rigid-ion Morse (force field) gives titanium orthosilicate (TiSiO$_4$) (Cmmm) (biaxially strained by -1% in the (001) plane) a lowest optical-branch frequency at the BZ center (negative for an imaginary mode) of -64.05 1/cm.
PBE gives wurtzite copper monochloride (P6$_3$mc) (biaxially strained by +1% in the (0001) plane) a lowest optical-branch frequency at the BZ center (negative for an imaginary mode) of 34.26 1/cm.
PBEsol gives AlGaPSb (Pmm2) (biaxially strained by +2% in the (010) plane) a lowest optical-branch frequency at the BZ center (negative for an imaginary mode) of 75.95 1/cm.
PBEsol predicts that WHfO$_5$ (Pmn2$_1$) has a lowest optical-branch frequency at the BZ center (negative for an imaginary mode) of -44.27 1/cm.
PBEsol gives delta′-NbN (P63/mmc) (+1.6% uniaxial strain along [0001]) a lowest optical-branch frequency at the BZ center (negative for an imaginary mode) of 176.2 1/cm.
PET-OMAD-S (machine-learned potential) gives KSnSb (P63mc) a lowest optical-branch frequency at the BZ center (negative for an imaginary mode) of 32.42 1/cm.
PBE gives a sheet of CoBr2 (remark: not the ground state; doubtful) a lowest optical-branch frequency at the BZ center (negative for an imaginary mode) of 36.58 1/cm.
GFN1-xTB (tight binding) gives 3R-moly disulfide (biaxially strained by -1.5% in the (0001) plane) (remark: doubtful: it relaxed to a cell whose proportions differ from the given one's by over 8%) a lowest optical-branch frequency at the BZ center (negative for an imaginary mode) of 245.4 1/cm.
PBE predicts that B$_2$PN (P$\bar{4}$m2) has a lowest optical-branch frequency at the BZ center (negative for an imaginary mode) of 410.1 1/cm.
MACE-MPA-0 (machine-learned potential) gives Ti2PdZn (P4/mmm) (-1% biaxial strain in the (001) plane) a lowest optical-branch frequency at the BZ center (negative for an imaginary mode) of 105.5 1/cm.
r2SCAN gives SnLa$_2$ (P6$_3$/mmc) a lowest optical-branch frequency at the BZ center (negative for an imaginary mode) of -54.96 1/cm.
PET-OMat-S (machine-learned potential) predicts that WNb$_3$O$_8$ (C2/m) has a lowest optical-branch frequency at the BZ center (negative for an imaginary mode) of -136.4 1/cm.
MACE-MPA-0 (machine-learned potential) predicts that ZrPbBa$_2$O$_6$ (P4/mmm) has a lowest optical-branch frequency at the BZ center (negative for an imaginary mode) of 62.80 1/cm.
Stillinger-Weber (force field) gives ordered CdS$_{0.75}$Te$_{0.25}$ (Cm) a lowest optical-branch frequency at the BZ center (negative for an imaginary mode) of 74.38 1/cm.
PET-OMAD-S (machine-learned potential) predicts that Ga5P2As2Sb (R3m) has a lowest optical-branch frequency at the BZ center (negative for an imaginary mode) of 39.15 1/cm.
PET-OMat-S+D3(BJ) (machine-learned potential) predicts that ordered InSe$_{0.5}$S$_{0.5}$ (P$\bar{6}$m2) has a lowest optical-branch frequency at the BZ center (negative for an imaginary mode) of 18.89 1/cm.
r2SCAN gives Al$_2$ScN$_3$ (P6$_3$mc) a lowest optical-branch frequency at the BZ center (negative for an imaginary mode) of 76.20 1/cm, an average high-frequency dielectric constant of 5.060, a direction-averaged n(0) of 2.249 and an optical anisotropy Δn (n$_e$ − n$_o$) of -0.014.
PBE gives AlGa$_2$As$_3$ (P3m1) a lowest optical-branch frequency at the BZ center (negative for an imaginary mode) of 55.29 1/cm.
WC gives PbCdTi$_2$ (Pmmm) (biaxially strained by +1.5% in the (001) plane) a lowest optical-branch frequency at the BZ center (negative for an imaginary mode) of 69.06 1/cm.
SevenNet-0 (machine-learned potential) predicts that SnNbCaPbO$_6$ (F$\bar{4}$3m) has a lowest optical-branch frequency at the BZ center (negative for an imaginary mode) of -174.3 1/cm.
PBEsol predicts that SnGe3O8 (Cmmm) has a lowest optical-branch frequency at the BZ center (negative for an imaginary mode) of 129.9 1/cm.
r2SCAN predicts that MgZnO2 (P3m1) (+3% uniaxial strain along [11-20]) has a lowest optical-branch frequency at the BZ center (negative for an imaginary mode) of 135.9 1/cm, an average high-frequency dielectric constant of 3.455 and a direction-averaged n(0) of 1.859.
PET-OMat-S (machine-learned potential) gives KSrH3 (Pm-3m) a lowest optical-branch frequency at the BZ center (negative for an imaginary mode) of -573.8 1/cm.
PBE predicts that Pt$_2$Si$_3$ (P6$_3$/mmc) (under biaxial strain of +2.4% in the (0001) plane, other dimensions fixed) has a lowest optical-branch frequency at the BZ center (negative for an imaginary mode) of -33.22 1/cm.